DFT results

MgNi2O4 (C2/m, no. 12) was studied in r²SCAN+U, where its atomic volume equals 10 Å³/atom.
Within r²SCAN+SOC, SrCrSeO6 (C2, no. 5) is found to have a MAE/V of 0.027 MJ/m³ and a magnetocrystalline anisotropy (MCA) of 0.019 meV per magnetic atom.
Hole-type charge carriers in double perovskite Ca2GaTaO6 was studied in HSE06+SOC (remark: The holes are so heavy that they may hop rather than move in bands, which the calculation assumes), where its Seebeck coefficient at 900 K and a carrier concentration of 1e+18 cm⁻³ equals 932 μV/K, its Seebeck coefficient at 900 K and a carrier concentration of 1e+19 cm⁻³ equals 734 μV/K, its Seebeck coefficient at 900 K and a carrier concentration of 1e+20 cm⁻³ equals 535 μV/K and its Seebeck coefficient at 900 K and a carrier concentration of 1e+21 cm⁻³ equals 339 μV/K.
PaMnH5 (Immm) was studied in HSE06 hybrid DFT, where its highest Pa on-site moment magnitude within atom-centered spheres equals 0.78 μB.
Within r2SCAN meta-GGA, Fe14NiIr (Cmmm, no. 65) is found to have a magnitude of C_Q(Ir) of 269 MHz and an Ir NQR frequency ν_NQR (highest line) of 135 MHz.
Within r²SCAN+U, LaCoTeO6 (P312, no. 149) is found to have a polaron mass for holes of 18 mₑ.
Within r²SCAN+SOC, Ba3Sr2Si2N6 (C2/c, no. 15) is found to have an intrinsic conductivity per relaxation time σ/τ at 900 K along the second most conductive axis of 0.00027 ×10¹⁸ per Ω m s.
La2Pd3AuGe4 (P-4m2, no. 115) was studied in r2SCAN meta-GGA, where its electric field gradient (EFG) V_zz at gold nuclei equals -4.82 ×10²¹ V/m² and its η_Q(Au) equals 0.00.
Cl_O in AgNb3O8 (Ibam, no. 72) (chemical potentials from equilibrium with the compound's decomposition products, position 8j, (x, y, z) = (0.01, 0.17, 0)) was studied in r²SCAN with HSE06 band edges (remark: further charges may be stable), where its ΔE_f(q = +1) with the Fermi energy at the VBM equals 0.20 eV.
Sc6CoRh5 (Cmmm, no. 65) was studied in r2SCAN meta-GGA, where its mean spins by Hirshfeld partitioning (Co) equals 1.22 μB.
NiIr2Pd (R-3m, no. 166) was studied in r²SCAN+SOC, where its MAE/V equals -0.61 MJ/m³ and its magnetocrystalline anisotropy (MCA) equals -0.21 meV per magnetic atom.
Electrons in Ba2CaBi2 (Cmc21) was studied in HSE06+SOC, where its Seebeck coefficient at 300 K and a carrier concentration of 1e+18 cm⁻³ equals -378 μV/K, its Seebeck coefficient at 300 K and a carrier concentration of 1e+19 cm⁻³ equals -191 μV/K, its Seebeck coefficient at 300 K and a carrier concentration of 1e+20 cm⁻³ equals -67 μV/K and its Seebeck coefficient at 300 K and a carrier concentration of 1e+21 cm⁻³ equals -36 μV/K.